Computed values

Task: estimate the r²SCAN result for a (112̄0)-oriented surface of B4 magnesium oxide (13.2 Å thick layer).
Answer: mean nearest-neighbor separation 1.943 Å, slab thickness between the outermost nuclei 11.45 Å and shortest interatomic distance 1.896 Å

Q: What does GW (G0W0 from PBE) give for ordered GaSe₀.₅S₀.₅ [#31]?
A: The calculated E_gap is 2.17 eV.

Q: What does DFT-LDA give for a (112̄0)-oriented surface of β-copper(I) chloride (7.7 Å thick layer)?
A: The ionization energy is 5.42 eV.

Task: estimate the PBE+D3(BJ) result for an ultrathin sheet of ordered InSe₀.₅S₀.₅ [#164] (N = 3 layers) (remark: doubtful).
Answer: ionization energy 5.86 eV

Q: What does PET-OMat-S (machine-learned potential) give for GaIn₅Sb₆ [#6]?
A: The formation energy from the elements is -0.11 eV atom⁻¹.

Task: estimate the r²SCAN result for Al4SnGeSi2O14 [Cm] (remark: doubtful).
Answer: hole effective mass (harmonic mean over directions) 2.529 m_e

Experimentally, SnO2 (P42/mnm) has a band gap of 3.7 eV (n-type).
Q: What does DFT-LDA give for rutile tin dioxide?
A: The calculated Eg^dir is 0.689 eV.

Q: What does rev-vdW-DF2 give for FeB-type manganese monoboride [#62]?
A: The electronic DOS in a window of about ±0.2 eV centered on the Fermi energy is 0.623 states/eV per atom, the spin polarization near the Fermi level is 27.96 % and the maximum atom-resolved spin moment is 1.800 μ_B.